CuAl₂S₃I (Cm, no. 8), ε_[100] = +4.5%, uniaxial by AM05 -> computed bandgap 1.48 eV
tetragonal YSi₂, under biaxial strain of -0.5% in the (110) plane by DFT-LDA -> computed bandgap 0.00 eV [measured: unstrained YSi2 (phase not stated): band gap 0 eV (metallic, no gap)]
C₃₈H₅₂N₂S₂ (P1̄, no. 2) by vdW-DF-cx -> computed bandgap 1.92 eV
WTi₂S₂Te₄ (P3m1, no. 156), fixed WMo₂S₂Te₄ cell by r²SCAN -> computed bandgap 0.00 eV
Fe₂CoPdNi₄ (P4/mmm, no. 123) by HSE03 -> computed bandgap 0.00 eV
SrFeSn3 (I4mm) by PBEsol+DMFT -> computed bandgap 0.00 eV
NiTlSe (C2/m, no. 12), fixed PtTlSe cell by PBEsol+DMFT -> computed bandgap 0.00 eV
Sr₂NiPdSe₄ (C2/m, no. 12) by evGW@r2SCAN -> computed bandgap 0.62 eV
Ca2LaPt2PdSn3 (Amm2) by HSE -> computed bandgap 0.00 eV
Co2C (Pbcn) by HSEsol -> computed bandgap 0.00 eV
CdSc₂Zr (P4/mmm, no. 123) by HSE -> computed bandgap 0.00 eV
Sn4ZnSe2Te3 (R3m), on the lattice of Sn4CdSe2Te3 by HSE -> computed bandgap 0.51 eV
D019 MoCo₃, ε_[11̄00] = -2%, uniaxial by PBEsol+DMFT -> computed bandgap 0.00 eV
C₄H₁₀Se (P1, no. 1) by DFT-LDA -> computed bandgap 3.29 eV
ordered Mg₀.₄Zn₀.₆S₀.₂Se₀.₈ (R3m, no. 160), (101̄0) plane strained biaxially by +3%, remaining dimensions unchanged by HSE -> computed bandgap 2.35 eV
HfFePd6 (P4/mmm) by r2SCAN+rVV10 -> computed bandgap 0.00 eV
HfSiO₄ (Cmmm, no. 65) by DD-RSH-CAM -> computed bandgap 4.87 eV [measured: HfSiO4 (amorphous): band gap 6.0 eV]
Rb₂AuBr₇ (I4/mmm, no. 139) by GW (G0W0 from PBE) -> computed bandgap 2.86 eV
ordered Sn₀.₅Ge₀.₅Si₂C₂ (Cm, no. 8), pressurized to 6 GPa by HSE -> computed bandgap 0.00 eV
Mg₃CrO₆ (R3, no. 146), fixed Mg₃MoO₆ cell by B1WC -> computed bandgap 2.20 eV
RbBaCl₃ (R3̄, no. 148) by evGW0@r2SCAN -> computed bandgap 8.16 eV
WMoO₅ (Pmma, no. 51) by HSE -> computed bandgap 0.00 eV
Ba₂FePbO₆ (Fm3̄m, no. 225) by HSE (remark: not the ground state) -> computed bandgap 0.00 eV
NbGeO₄ (Cmmm, no. 65) by GGA-PBEsol -> computed bandgap 0.00 eV